| compound | symmetry | case | lab value | functional | remark | electron effective mass [m0] |
|---|---|---|---|---|---|---|
| MnAl2Te4 | #121 | [001], [100] shear strain component = +1.8% | - | DFT-PBEsol | - | 0.70 |
| BN | #42 | +2.4% [100] uniaxial strain | - | rVV10 | - | 0.49 |
| trirutile MgTa2O6 | - | external pressure of 16 GPa | - | WC | - | 1.32 |
| rhombohedral FeF3 | - | - | - | RPBE | not the ground state; doubtful | 2.28 |
| W2Se3S | - | sheet, +1.2% biaxial strain in its plane | - | DFT-PBE | - | 0.32 |
| kochkarite (PbBi4Te7) | - | +0.8% [11-20] uniaxial strain | PbBi4Te7 (P-3m1): electron mass 0.29 m_e (298 K, effective carrier mass, strongly degenerate n-type, plasma-edge reflectivity) | PBE+D3(BJ) | - | 0.11 |
| WMo3S4Se4 | #6 | ε_biax = -3% in the (001) plane, all other strains zero | - | GFN1-xTB (tight binding) | doubtful: it relaxed to a cell whose proportions differ from the given one's by over 8% | 0.70 |
| YAl3O6 | #12 | - | - | DFT-PBE | - | 0.39 |
| Al2TeSe | #160 | - | - | PBE+D3(BJ) | doubtful | 0.39 |
| InAlO3 | #12 | uniaxial ε_[001] = +4.5%, ε_⊥ = 0 | - | DFT-PBEsol | - | 0.27 |
| In2ClBr | #123 | - | - | DFT-PBE | doubtful | 0.18 |
| W4Se7S | #8 | -2% biaxial strain parallel to (001) | - | PBE+D3(BJ) | doubtful | 0.42 |
| LiInCo4Se8 | #216 | - | - | DFT (r2SCAN) | - | 0.33 |
| Rb2Pd3Te4 | #70 | +3% [100] uniaxial strain | - | DFT-PBE | - | 0.56 |
| Sn2SiGeO8 | #47 | -0.5% biaxial strain parallel to (001) | - | AM05 | - | 0.19 |
| TiO2(B) | - | - | TiO2 (anatase, I41/amd): electron mass 1 m_e (single crystal) | GLLB-SC | doubtful | 2.81 |
| MgZnO2 | #156 | -2.4% biaxial strain parallel to (0001) | - | AM05 | - | 0.27 |
| InAl3P2As2 | #25 | -0.8% [100] uniaxial strain | - | DFT-PBE | - | 0.31 |
| Se | P3121 | - | - | DFT (LDA) | - | 0.09 |
| BaSrHf2O6 | #123 | +2% [110] uniaxial strain | - | DFT-PBEsol | - | 0.45 |
| Sc2InAlN4 | Pmmm | -0.75% biaxial strain in the (001) plane | - | DFT-PBE | - | 0.27 |
| CaAu2O4 | #88 | - | - | DFT-PBEsol | - | 2.47 |
| K3TaO8 | #121 | ε_biax = +1.6% in the (001) plane, all other strains zero | - | DFT-PBEsol | - | 1.47 |
| SnPbO2 | #36 | ε_biax = +4.5% in the (001) plane, all other strains zero | - | rev-vdW-DF2 | - | 0.32 |